First-principles data

ordered PbSe$_{0.5}$Te$_{0.5}$, atomically thin sheet by sX-LDA => freestanding-film absorptance A(589 nm) 25.32 %, freestanding-film absorptance A(193 nm) 7.782 %